Calculated properties

formula, system, method, result
the reactant complex of the gas-phase protolysis ReF6 + HN(CH3)2 → Re(N(CH3)2)F5 + HF, doublet, ωB97X-D3(BJ), H-F bond distance (bond that forms during the reaction) 1.97 angstrom; H–F Mayer BO (bond made in the reaction) 0.00
reactant complex (RC) of the protolysis RhF6(g) + HCOOH(g) → Rh(HCOO)F5(g) + HF(g), quartet PES, ωB97X-D3(BJ), H-F bond distance (bond that forms during the reaction) 1.06 angstrom; H–F Mayer BO (bond made in the reaction) 0.65
saddle point for the gas-phase RuOClF3 + HCl → RuOCl2F2 + HF protonolysis reaction, reaction path with 2S+1 = 1, ωB97X-D3(BJ), r(H–F) for the bond being formed 1.33 angstrom; MBO of the forming H–F bond 0.25
gas-phase intermediate on the protolysis route from PtHF5 + H2 to PtH2F4 + HF, "triplet, whose only reacting bonds are the old Pt-F and the new H-F", ωB97X-D3(BJ), H-F bond distance (bond that forms during the reaction) 0.94 angstrom; H–F Mayer BO (bond made in the reaction) 0.92